{"compound": "Hf0.5Zr0.5O2:Tm (Pca2₁, 18.8% cation-site substitution, 4.69% of O sites vacant for charge balance)", "system": "zero pressure, single Hf13Zr13Tm6O61 SQS realization, uniform (no nucleation or domain walls) switching through the tetragonal phase", "method": "HSE06 on r2SCAN+rVV10 geometries", "remark": "not checked against measurements; the polar phase is strongly distorted; the tetragonal structure is distorted; the reversed state isn't stable", "barrier for reaching the tetragonal structure [meV per formula unit]": 15.2}
{"compound": "HfO2:Y (Pca2₁, 12.5% cation-site substitution, 3.12% of O sites vacant for charge balance)", "system": "biaxially strained (-2%) (111) film, single Hf28Y4O62 SQS, coherent polarization reversal through the tetragonal structure", "method": "HSE06 on r2SCAN+rVV10 geometries", "remark": "not checked against measurements; the tetragonal structure is distorted; the reversed state isn't stable", "barrier for reaching the tetragonal structure [meV per formula unit]": 39.5}
{"compound": "Hf0.5Zr0.5O2:(Al,P) in the polar Pca2₁ phase, on 6.25% and 6.25% of cation sites respectively", "system": "zero pressure, single Hf14Zr14Al2P2O64 SQS realization, uniform (no nucleation or domain walls) switching through the tetragonal phase", "method": "r2SCAN+rVV10", "remark": "not checked against measurements; the tetragonal structure is distorted; the reversed state isn't stable", "barrier for reaching the tetragonal structure [meV per formula unit]": 14.6}